Calculated properties

[GW (G0W0@PBE)] rutile SnO2 [P42/mnm], +3% biaxial strain in the (001) plane: theoretical band gap = 2.40 eV [expt.: unstrained SnO2 (rutile, P42/mnm): band gap = 3.59 eV (direct forbidden)]
[r2SCAN+D4] cristobalite-type boron phosphate, -0.5% uniaxial strain along [100]: theoretical band gap = 8.35 eV
[mBJ] Sc2GaAlN4 [R3m]: mean electron mass = 0.54 electron masses
[PBEsol] Li4CaMgSi2 [R3m]: volume = 18.3 Å³ per atom